formula & space group & theory & non-SOC r2SCAN band gap [eV] \\
\hline
Cs₂Pt(CN)₄ & Imma, #74 & r2SCAN meta-GGA & 3.09 \\
PbTaNbO₆ & P3̄1c, #163 & r2SCAN meta-GGA & 2.69 \\
Li4Be3(PO4)3Br & P-43n & r2SCAN meta-GGA & 6.68 \\
GaSnTaO₆ & P3̄1c, #163 & r2SCAN meta-GGA & 3.48 \\
C₁₀H₂₄GaN₃ & P1̄, #2 & r2SCAN meta-GGA & 4.63 \\
KPbSCl & R3m, #160 & r2SCAN meta-GGA & 2.66 \\
YAgO₂ & R3̄m, #166 & r2SCAN meta-GGA & 2.86 \\
CsRh(SO4)2 & P-3 & r2SCAN meta-GGA & 2.35 \\